## anti-K2NiF4-type Bi₂Ca₄O
r2SCAN+rVV10 results
valence-band separation Ev1 − Ev2: 0.00 eV